BaHfAg$_{4}$ [Pmma, no. 51]
functional: PET-MAD, harmonic, on a structure that the potential relaxed and DFT didn't
lowest optical phonon at Γ (negative if imaginary) by a learned potential: 3 cm⁻¹
highest phonon at Γ without the LO shift by a learned potential: 163 cm⁻¹
lowest phonon among the waves that double the cell (negative if imaginary) by a learned potential: -10 cm⁻¹
most imaginary phonon (negative, or 0 if there is none) by a learned potential: -10 cm⁻¹
top of the phonon spectrum by a learned potential: 175 cm⁻¹

Ir$_{2}$WO$_{7}$ [P2$_{1}$, no. 4]
functional: PET-OMat, harmonic, on a structure that the potential relaxed and DFT didn't
lowest optical phonon at Γ (negative if imaginary) by a learned potential: 25 cm⁻¹
highest phonon at Γ without the LO shift by a learned potential: 988 cm⁻¹
lowest phonon among the waves that double the cell (negative if imaginary) by a learned potential: 11 cm⁻¹
most imaginary phonon (negative, or 0 if there is none) by a learned potential: 0 cm⁻¹
top of the phonon spectrum by a learned potential: 1017 cm⁻¹
mean phonon frequency by a learned potential: 399 cm⁻¹

ScWAs$_{3}$ [Cm, no. 8]
functional: PET-MAD, harmonic, on a structure that the potential relaxed and DFT didn't
lowest optical phonon at Γ (negative if imaginary) by a learned potential: 14 cm⁻¹
highest phonon at Γ without the LO shift by a learned potential: 289 cm⁻¹
lowest phonon among the waves that double the cell (negative if imaginary) by a learned potential: 6 cm⁻¹
most imaginary phonon (negative, or 0 if there is none) by a learned potential: 0 cm⁻¹
top of the phonon spectrum by a learned potential: 298 cm⁻¹
mean phonon frequency by a learned potential: 167 cm⁻¹

In$_{3}$P$_{2}$ [Cmc2$_{1}$, no. 36]
functional: PET-MAD, harmonic, on a structure that the potential relaxed and DFT didn't
lowest optical phonon at Γ (negative if imaginary) by a learned potential: -4 cm⁻¹
highest phonon at Γ without the LO shift by a learned potential: 338 cm⁻¹
lowest phonon among the waves that double the cell (negative if imaginary) by a learned potential: -7 cm⁻¹
most imaginary phonon (negative, or 0 if there is none) by a learned potential: -7 cm⁻¹
top of the phonon spectrum by a learned potential: 338 cm⁻¹